Computed values

BEEF-vdW on rev-vdW-DF2 geometries predicts that an ordered monolayer of the thiol C12H10S (R-SH → RS* + ½ H2, R = biphenyl-4-yl) on bare Cu(100) surface (coverage 5.26 molecules nm⁻², 2 per surface cell) (remark: this kind of calculation missed its lab check; without the metal adatoms that real thiolates bind; such changes were mostly too negative) has a ΔWF upon coating of -1.46 eV.
BEEF-vdW on rev-vdW-DF2 geometries predicts that an ordered monolayer of the alcohol C18H38O (R-OH → RO* + H*, R = octadecyl, H* on a surface anion) on uncoated Cu2O(111) substrate (coverage 4.84 molecules nm⁻², 3 per surface cell) (remark: this kind of calculation missed its lab check; such changes were mostly too negative; a non-stoichiometric surface may be more stable; not every molecule is bonded to the surface; protons moved, so the layer isn't quite the equation's product; includes a rearrangement of the surface) has a coating-induced work function change Δφ from the vacuum level shift under flat-band conditions of -2.00 eV.
rev-vdW-DF2 predicts that an ordered monolayer of the aminosilane C15H35NOSi (O-H* + R-SiMe2(NMe2) → O-SiMe2R* + HNMe2, R = 11-hydroxyundecyl) on α-quartz SiO2(0001) with 9.7 geminal silanols per nm² (2.44 molecules per nm², 2 per cell) (remark: this kind of calculation missed its lab check; such changes were mostly too negative) has a coating-induced work function change Δφ from the vacuum level shift under flat-band conditions of -1.26 eV.
optB88-vdW on rev-vdW-DF2 geometries predicts that an ordered monolayer of the alkyne C8H6 (R-C≡CH → RCC* + ½ H2, R = phenyl) on bare Ru(0001) (4.54 molecules per nm², 2 per cell) (remark: this kind of calculation missed its lab check; such changes were mostly too negative; noisy by about 0.05 eV) has a ΔWF upon coating of -1.24 eV.
r2SCAN+rVV10 on rev-vdW-DF2 geometries predicts that an ordered monolayer of the thiol C2H6S (R-SH → RS* + H*, R = ethyl, H* on a surface anion) on (-111) face of bare monoclinic ZrO2 (coverage 4.51 molecules nm⁻², 2 per surface cell) (remark: this kind of calculation missed its lab check; such changes were mostly too negative; protons moved, so the layer isn't quite the equation's product) has a coating-induced work function change Δφ from the vacuum level shift under flat-band conditions of -1.44 eV.
rev-vdW-DF2 predicts that an ordered monolayer of the thiol C6H6S (R-SH → RS* + ½ H2, R = phenyl) on bare W(110) surface (coverage 4.72 molecules nm⁻², 2 per surface cell) (remark: this kind of calculation missed its lab check; such changes were mostly too negative) has a ΔWF upon coating of -2.03 eV.
r2SCAN+rVV10 on rev-vdW-DF2 geometries predicts that an ordered monolayer of the thiol C11H24S (R-SH → RS* + ½ H2, R = undecyl) on bare Pt(111) surface (coverage 3.75 molecules nm⁻², 1 per surface cell) (remark: this kind of calculation missed its lab check; such changes were mostly too negative) has a ΔWF upon coating of -2.05 eV.
rev-vdW-DF2 gives an ordered monolayer of the carboxylic acid C7H6O2 (R-COOH → RCOO* + ½ H2, R = phenyl) on uncoated TiN(100) substrate (coverage 4.48 molecules nm⁻², 2 per surface cell) (remark: this kind of calculation missed its lab check; such changes were mostly too negative) a ΔWF upon coating of -0.19 eV.
BEEF-vdW on rev-vdW-DF2 geometries gives an ordered monolayer of the amine C4H11N (R-NH2 → RNH2*, R = butyl) on bare Co(0001) (4.76 molecules per nm², 1 per cell) (remark: this kind of calculation missed its lab check; such changes were mostly too negative) a ΔWF upon coating of -2.87 eV.
r2SCAN+rVV10 on rev-vdW-DF2 geometries predicts that an ordered monolayer of the carboxylic acid C11H5F17O2 (R-COOH → RCOO* + H*, R = 1H,1H,2H,2H-perfluorodecyl, H* on a surface anion) on bare monoclinic HfO2(-111) (3.44 molecules per nm², 3 per cell) (remark: this kind of calculation missed its lab check; such changes were mostly too negative) has a coating-induced work function change Δφ from the vacuum level shift under flat-band conditions of -0.47 eV.
r2SCAN+rVV10 on rev-vdW-DF2 geometries gives an ordered monolayer of the carboxylic acid C7H6O2 (R-COOH → RCOO* + H*, R = phenyl, H* on a surface anion) on clean (0001) facet of α-phase Al2O3 (coverage 3.41 molecules nm⁻², 2 per surface cell) (remark: this kind of calculation missed its lab check; such changes were mostly too negative) a coating-induced work function change Δφ from the vacuum level shift under flat-band conditions of -1.24 eV.
optB88-vdW on rev-vdW-DF2 geometries predicts that an ordered monolayer of the sulfonic acid C12H26O3S (R-SO3H → RSO3* + H*, R = dodecyl, H* on a surface anion) on (001) face of bare monoclinic WO3 (coverage 1.84 molecules nm⁻², 1 per surface cell) (remark: this kind of calculation missed its lab check; such changes were mostly too negative; protons moved, so the layer isn't quite the equation's product) has a coating-induced work function change Δφ from the vacuum level shift under flat-band conditions of -0.61 eV.
BEEF-vdW on rev-vdW-DF2 geometries gives an ordered monolayer of the sulfonic acid C18H38O3S (R-SO3H → RSO3* + ½ H2, R = octadecyl) on bare Mo(110) surface (coverage 4.09 molecules nm⁻², 2 per surface cell) (remark: this kind of calculation missed its lab check; such changes were mostly too negative) a ΔWF upon coating of -2.74 eV.
r2SCAN+rVV10 on rev-vdW-DF2 geometries predicts that an ordered monolayer of the phosphonic acid C10H6F17O3P (R-PO(OH)2 → RPO3H* + ½ H2, R = 1H,1H,2H,2H-perfluorodecyl) on bare Au(111) surface (coverage 2.75 molecules nm⁻², 1 per surface cell) (remark: this kind of calculation missed its lab check; such changes were mostly too negative; without the herringbone reconstruction) has a ΔWF upon coating of 0.92 eV.
r2SCAN+rVV10 on rev-vdW-DF2 geometries predicts that an ordered monolayer of the amine C4H11N (R-NH2 → RNH2*, R = butyl) on bare anatase TiO2(101) (2.58 molecules per nm², 1 per cell) (remark: this kind of calculation missed its lab check; such changes were mostly too negative) has a coating-induced work function change Δφ from the vacuum level shift under flat-band conditions of -1.89 eV.
BEEF-vdW on rev-vdW-DF2 geometries predicts that an ordered monolayer of the carboxylic acid C13H26O2 (R-COOH → RCOO* + ½ H2, R = dodecyl) on bare Ta(110) surface (coverage 5.21 molecules nm⁻², 2 per surface cell) (remark: this kind of calculation missed its lab check; such changes were mostly too negative; a carboxylate has bent over, and binds through its carbon too) has a ΔWF upon coating of -1.69 eV.